First-principles data

* CsClF$_6$ [#148]: HSE06 computed band-gap energy 4.8 eV
* WZnAl$_2$(100) surface [#119], 9.2 Å film: HSEsol computed band-gap energy 0.0 eV
* AgPbSeF [#129]: optB88-vdW computed band-gap energy 1.2 eV
* Ti$_5$Pd(110) surface [#123], 6.1 Å film: r2SCAN+rVV10 computed band-gap energy 0.0 eV
* IrRh$_2$In$_3$ [#65]: HSE06 computed band-gap energy 0.0 eV
* Li4OBr2 [Fmmm]: r²SCAN computed band-gap energy 5.5 eV
* Y$_2$IrSi$_2$(100) surface [#127], 12.9 Å film: HISS+SOC computed band-gap energy 0.0 eV
* Tl$_5$BiTe$_4$, (110)-oriented slab, about 9 Å thick (on the ordered crystal's own axes), with Ag for the outermost Tl: HSE12s computed band-gap energy 1.3 eV
* Mg$_2$TaN$_3$(110) surface [#15], 5.0 Å film: r²SCAN computed band-gap energy 2.3 eV
* Pb$_5$SSe$_3$Te [#107]: HSE06 computed band-gap energy 0.8 eV
* Sn3S4Se2 [R3], sheet, 3 layers: r2SCAN+D3(BJ) computed band-gap energy 1.3 eV
* PtNiS$_4$ [#10]: PBEsol+DMFT computed band-gap energy 0.0 eV